Calculated properties

Compound  System  Method  Remark  Ga 2p3/2 core-level shift with respect to the substrate line [eV]
clean GaN(10-10)  surface Ga atom (bonded to 3 N, and to O of the adsorbate; level with the adsorbate-free surface's top heavy atom) beside intact adsorbed acetylacetone (enol), surface coverage 1.01 nm⁻²  HSE06 ΔSCF on r²SCAN+rVV10 geometries  its lab check passed, but had no case like this; at best metastable, as a reacted form is lower  0.32
amorphous InGaZnO4 with 6.9 OH per nm²  surface Ga atom (bonded to 4 O; 1.7 Å below the adsorbate-free surface's top heavy atom) beside the adsorbed product of the step O-In(acac)2* + H2O → O-In(OH)(acac)* + Hacac (earlier: In(acac)3 binds at O-H and loses acac as Hacac), coverage 0.86 per nm²  HSE06 ΔSCF on r²SCAN+rVV10 geometries  its lab check passed, but had no case like this; one small patch, and a learned potential made the glass; the surface is metastable, as it has a lower form; the product may have lower forms  -0.17
clean GaAs(110)  surface Ga atom (bonded to 3 As, and to F of the adsorbate; 0.2 Å below the adsorbate-free surface's top heavy atom) beside reacted F2 (split into F (on As) and F (on Ga)), surface coverage 0.74 nm⁻²  HSE06 ΔSCF on r²SCAN+rVV10 geometries  its lab check passed, but had no case like this; other products may be lower  -0.02